Computed values

We ran DFT-PBEsol on RbLi2SbBr6 (R-3, rhombohedral) and found that its Hill shear modulus is 6.60 GPa, its polycrystalline Young's modulus (Hill) is 16.88 GPa, its elastic stiffness c11 is 28.11 GPa, its elastic stiffness c12 is 9.01 GPa and its elastic stiffness c13 is 6.09 GPa.

We ran PET-OMAD-S (machine-learned potential) on Ca3S2Se (Immm, orthorhombic) and found that its Hill shear modulus is 37.63 GPa, its polycrystalline Young's modulus (Hill) is 92.21 GPa, its Hill-averaged Poisson ratio is 0.225, its longitudinal sound velocity v_l (polycrystalline) is 5.821 km/s, its transverse elastic wave velocity in the polycrystal is 3.467 km/s and its elastic-constant Debye temperature T_D is 400.2 K.

We ran MACE-MPA-0 (machine-learned potential) on NaAuSnSe2 (P2/c, monoclinic) and found that its Hill shear modulus is 7.48 GPa, its polycrystalline Young's modulus (Hill) is 19.51 GPa, its Hill-averaged Poisson ratio is 0.305, its longitudinal sound velocity v_l (polycrystalline) is 2.138 km/s, its transverse elastic wave velocity in the polycrystal is 1.132 km/s and its elastic-constant Debye temperature T_D is 123.7 K.

We ran PET-OMAD-S (machine-learned potential) on Na2ZnHfSeS3 (Cm, monoclinic) and found that its Hill shear modulus is 7.30 GPa, its polycrystalline Young's modulus (Hill) is 20.58 GPa, its Hill-averaged Poisson ratio is 0.409, its longitudinal sound velocity v_l (polycrystalline) is 3.532 km/s, its transverse elastic wave velocity in the polycrystal is 1.389 km/s and its elastic-constant Debye temperature T_D is 159.2 K.

We ran SevenNet-0 (machine-learned potential) on Fe2Co3Pd (P4mm, tetragonal) (remark: doubtful: it relaxed to a cell whose proportions differ from the given one's by over 8%) and found that its Hill shear modulus is 37.86 GPa, its polycrystalline Young's modulus (Hill) is 101.4 GPa, its elastic stiffness c11 is 165.7 GPa, its elastic stiffness c12 is 47.65 GPa, its elastic stiffness c13 is 126.4 GPa and its elastic stiffness c33 is 167.6 GPa.

We ran MACE-MPA-0 (machine-learned potential) on CaAg2SiSe2S2 (C2, monoclinic) and found that its Hill shear modulus is 9.00 GPa, its polycrystalline Young's modulus (Hill) is 24.77 GPa, its max. Γ phonon freq. (computed cell) is 471.1 1/cm, its mixing enthalpy with respect to I222 CaAg2SiSe4 and I222 CaAg2SiS4 is 8.043 meV/atom, its Hill-averaged Poisson ratio is 0.376 and its longitudinal sound velocity v_l (polycrystalline) is 3.143 km/s.

When Sc6Ir3Cu2Ag (Immm) is calculated with PET-OMat-S (machine-learned potential), the Hill shear modulus is 44.72 GPa, the polycrystalline Young's modulus (Hill) is 119.5 GPa, the max. Γ phonon freq. (computed cell) is 275.5 1/cm, the mixing enthalpy with respect to Fm-3m Sc2IrCu and Fm-3m Sc2IrAg is 0.309 meV/atom, the Hill-averaged Poisson ratio is 0.336 and the longitudinal sound velocity v_l (polycrystalline) is 4.595 km/s.

When La3YAl4S12 (Pm, monoclinic) is calculated with MACE-MPA-0 (machine-learned potential), the Hill shear modulus is 32.80 GPa, the polycrystalline Young's modulus (Hill) is 86.16 GPa, the Hill-averaged Poisson ratio is 0.314, the longitudinal sound velocity v_l (polycrystalline) is 5.458 km/s, the transverse elastic wave velocity in the polycrystal is 2.844 km/s and the elastic-constant Debye temperature T_D is 346.5 K.

When Li2MgCdN2 (R3m, rhombohedral) is calculated with PET-OMat-S (machine-learned potential), the Hill shear modulus is 52.75 GPa, the polycrystalline Young's modulus (Hill) is 133.1 GPa, the elastic stiffness c11 is 157.7 GPa, the elastic stiffness c12 is 42.58 GPa, the elastic stiffness c13 is 76.44 GPa and the elastic stiffness c33 is 133.3 GPa.

We ran PET-OMAD-S (machine-learned potential) on Mg4Pt2GaSi (P-6m2, hexagonal) and found that its Hill shear modulus is 52.64 GPa, its polycrystalline Young's modulus (Hill) is 133.2 GPa, its elastic stiffness c11 is 191.4 GPa, its elastic stiffness c12 is 90.77 GPa, its elastic stiffness c13 is 38.61 GPa and its elastic stiffness c33 is 151.5 GPa.

When SrSe3 (Pc, monoclinic) is calculated with PET-OMAD-S (machine-learned potential), the Hill shear modulus is 11.17 GPa, the polycrystalline Young's modulus (Hill) is 29.80 GPa, the Hill-averaged Poisson ratio is 0.333, the longitudinal sound velocity v_l (polycrystalline) is 3.005 km/s, the transverse elastic wave velocity in the polycrystal is 1.502 km/s and the elastic-constant Debye temperature T_D is 166.8 K.

When Cd3BeS3Te (R3m, rhombohedral) is calculated with PET-OMAD-S (machine-learned potential), the Hill shear modulus is 21.08 GPa, the polycrystalline Young's modulus (Hill) is 56.53 GPa, the elastic stiffness c11 is 88.20 GPa, the elastic stiffness c12 is 39.89 GPa, the elastic stiffness c13 is 44.12 GPa and the elastic stiffness c33 is 102.9 GPa.

When CaMg5Sb4 (P-3m1, trigonal) is calculated with DFT-PBEsol, the Hill shear modulus is 21.74 GPa, the polycrystalline Young's modulus (Hill) is 55.99 GPa, the elastic stiffness c11 is 77.82 GPa, the elastic stiffness c12 is 36.15 GPa and the elastic stiffness c13 is 23.57 GPa.

We ran SevenNet-l3i5+D3(BJ) (machine-learned potential) on Rh2SbAsSe2 (P21) and found that its Hill shear modulus is 41.77 GPa, its polycrystalline Young's modulus (Hill) is 113.4 GPa, its max. Γ phonon freq. (computed cell) is 232.2 1/cm, its mixing enthalpy with respect to P213 RhSbSe and P213 RhAsSe is 14.22 meV/atom, its Hill-averaged Poisson ratio is 0.358 and its longitudinal sound velocity v_l (polycrystalline) is 4.753 km/s.

When ZrWS4 (Cm, monoclinic) is calculated with HSE06+D3(BJ), the Hill shear modulus is 32.97 GPa, the polycrystalline Young's modulus (Hill) is 83.80 GPa and the Hill-averaged Poisson ratio is 0.271.

When ScAlN2 (P-3m1) is calculated with PET-OMAD-S (machine-learned potential), the Hill shear modulus is 165.3 GPa, the polycrystalline Young's modulus (Hill) is 396.5 GPa, the elastic stiffness c11 is 453.0 GPa, the elastic stiffness c12 is 113.8 GPa, the elastic stiffness c13 is 82.21 GPa and the elastic stiffness c33 is 517.5 GPa.

We ran PET-MAD-S 1.6 (machine-learned potential) on Cu3TaS3Se (R3m, rhombohedral) and found that its Hill shear modulus is 23.60 GPa, its polycrystalline Young's modulus (Hill) is 58.82 GPa, its elastic stiffness c11 is 66.78 GPa, its elastic stiffness c12 is 20.25 GPa, its elastic stiffness c13 is 27.59 GPa and its elastic stiffness c33 is 63.78 GPa.

We ran PET-MAD-S 1.6 (machine-learned potential) on RbBe4As3 (P4/mmm, tetragonal) and found that its Hill shear modulus is 38.54 GPa, its polycrystalline Young's modulus (Hill) is 92.23 GPa, its elastic stiffness c11 is 140.1 GPa, its elastic stiffness c12 is 5.16 GPa, its elastic stiffness c13 is 21.32 GPa and its elastic stiffness c33 is 86.22 GPa.

We ran DFT (LDA) on Sn4SSe2Te (P2/m) and found that its Hill shear modulus is 32.98 GPa, its polycrystalline Young's modulus (Hill) is 82.94 GPa, its Hill-averaged Poisson ratio is 0.257, its longitudinal sound velocity v_l (polycrystalline) is 4.014 km/s, its transverse elastic wave velocity in the polycrystal is 2.295 km/s and its elastic-constant Debye temperature T_D is 255.4 K.

When Cd2Hg3S3Se2 (Imm2, orthorhombic) is calculated with PET-OMat-S (machine-learned potential), the Hill shear modulus is 15.81 GPa, the polycrystalline Young's modulus (Hill) is 42.67 GPa, the Hill-averaged Poisson ratio is 0.349, the longitudinal sound velocity v_l (polycrystalline) is 3.271 km/s, the transverse elastic wave velocity in the polycrystal is 1.574 km/s and the elastic-constant Debye temperature T_D is 173.2 K.

We ran PET-OMat-S+D3(BJ) (machine-learned potential) on TaMnCoAl (F-43m) and found that its Hill shear modulus is 136.1 GPa, its polycrystalline Young's modulus (Hill) is 339.1 GPa, its elastic stiffness c11 is 406.7 GPa, its elastic stiffness c12 is 129.6 GPa, its elastic stiffness c44 is 134.5 GPa and its Hill-averaged Poisson ratio is 0.245.

When K2TeSOF4 (Cm, monoclinic) is calculated with DFT-PBEsol, the Hill shear modulus is 6.82 GPa, the polycrystalline Young's modulus (Hill) is 17.68 GPa, the Hill-averaged Poisson ratio is 0.297, the longitudinal sound velocity v_l (polycrystalline) is 2.815 km/s and the transverse elastic wave velocity in the polycrystal is 1.513 km/s.

We ran PET-MAD-S 1.6 (machine-learned potential) on AlGa3P3Sb (P3m1, trigonal) and found that its Hill shear modulus is 41.51 GPa, its polycrystalline Young's modulus (Hill) is 104.1 GPa, its elastic stiffness c11 is 126.2 GPa, its elastic stiffness c12 is 47.00 GPa, its elastic stiffness c13 is 32.15 GPa and its elastic stiffness c33 is 160.4 GPa.

We ran DFT-PBEsol on Ag2SnTe3 (Cmc21) and found that its Hill shear modulus is 12.77 GPa, its polycrystalline Young's modulus (Hill) is 34.95 GPa, its Hill-averaged Poisson ratio is 0.369, its longitudinal sound velocity v_l (polycrystalline) is 3.169 km/s, its transverse elastic wave velocity in the polycrystal is 1.444 km/s and its elastic-constant Debye temperature T_D is 152.0 K.

We ran SevenNet-0+D3(BJ) (machine-learned potential) on La2Pb2SO3Cl2 (Pm, monoclinic) and found that its Hill shear modulus is 16.45 GPa, its polycrystalline Young's modulus (Hill) is 43.52 GPa, its max. Γ phonon freq. (computed cell) is 418.0 1/cm, its Hill-averaged Poisson ratio is 0.323, its longitudinal sound velocity v_l (polycrystalline) is 3.207 km/s and its transverse elastic wave velocity in the polycrystal is 1.641 km/s.

When InAlB2P4 (Pmm2, orthorhombic) is calculated with DFT-PBEsol, the Hill shear modulus is 64.92 GPa, the polycrystalline Young's modulus (Hill) is 162.3 GPa, the Hill-averaged Poisson ratio is 0.250, the empirically estimated Vickers hardness is 9.803 GPa and the longitudinal sound velocity v_l (polycrystalline) is 7.360 km/s.

When BaZnGa (Imm2, orthorhombic) is calculated with PET-OMat-S (machine-learned potential), the Hill shear modulus is 9.78 GPa, the polycrystalline Young's modulus (Hill) is 25.75 GPa, the Hill-averaged Poisson ratio is 0.317, the longitudinal sound velocity v_l (polycrystalline) is 2.555 km/s, the transverse elastic wave velocity in the polycrystal is 1.324 km/s and the elastic-constant Debye temperature T_D is 147.0 K.

When V3SnO8 (Immm, orthorhombic) is calculated with MACE-MPA-0 (machine-learned potential), the Hill shear modulus is 91.67 GPa, the polycrystalline Young's modulus (Hill) is 241.7 GPa, the max. Γ phonon freq. (computed cell) is 729.5 1/cm, the Hill-averaged Poisson ratio is 0.318, the longitudinal sound velocity v_l (polycrystalline) is 8.222 km/s and the transverse elastic wave velocity in the polycrystal is 4.245 km/s.

When ZrTiBr8 (P2) is calculated with rVV10, the Hill shear modulus is 7.78 GPa, the polycrystalline Young's modulus (Hill) is 20.06 GPa and the Hill-averaged Poisson ratio is 0.289.

When LaAuCuGa (R3m, rhombohedral) is calculated with MACE-MPA-0 (machine-learned potential), the Hill shear modulus is 24.89 GPa, the polycrystalline Young's modulus (Hill) is 67.00 GPa, the elastic stiffness c11 is 112.8 GPa, the elastic stiffness c12 is 58.69 GPa, the elastic stiffness c13 is 56.36 GPa and the elastic stiffness c33 is 89.00 GPa.

We ran DFT-HSE06 on Ni2AuAg (Fm-3m, cubic) (remark: doubtful: the run may have ended in a false, metastable or unconverged electronic or spin state) and found that its Hill shear modulus is 106.5 GPa, its polycrystalline Young's modulus (Hill) is 268.7 GPa, its elastic stiffness c11 is 222.3 GPa, its elastic stiffness c12 is 170.7 GPa and its elastic stiffness c44 is 244.8 GPa.

We ran PET-OMat-S (machine-learned potential) on HfZr2Ti3Al6 (C2/m, monoclinic) and found that its Hill shear modulus is 58.43 GPa, its polycrystalline Young's modulus (Hill) is 147.7 GPa, its max. Γ phonon freq. (computed cell) is 304.6 1/cm, its mixing enthalpy with respect to P4/mmm HfTiAl2 and P4/mmm ZrTiAl2 is 0.766 meV/atom, its Hill-averaged Poisson ratio is 0.264 and its longitudinal sound velocity v_l (polycrystalline) is 5.916 km/s.